Computed values

Q: What does r2SCAN meta-GGA give for GaRh₂Si (P4/mmm, tetragonal)?
A: The interband ε2 (0.5 eV) is 30, the interband ε2 (0.75 eV) is 59, the interband ε2 (1 eV) is 30, the interband ε2 (1.25 eV) is 21, the interband ε2 (1.5 eV) is 22 and the interband ε2 (2 eV) is 16.

Task: estimate the r²SCAN+rVV10 result for Ba2BiAs (Cmcm).
Answer: interband ε2 (0.5 eV) 4.2, interband ε2 (0.75 eV) 5.8, interband ε2 (1 eV) 4.9, interband ε2 (1.25 eV) 4.3, interband ε2 (1.5 eV) 5.0 and interband ε2 (2 eV) 5.8

Q: What does r2SCAN meta-GGA give for Au₃Zn₅ (C2/m, monoclinic)?
A: The interband ε2 (0.5 eV) is 80, the interband ε2 (0.75 eV) is 73, the interband ε2 (1 eV) is 53, the interband ε2 (1.25 eV) is 53, the interband ε2 (1.5 eV) is 55 and the interband ε2 (2 eV) is 36.

Q: What does r2SCAN meta-GGA give for IrRh₂V (Cmcm, orthorhombic)?
A: The interband ε2 (3 eV) is 30 and the interband ε2 (5 eV) is 8.3.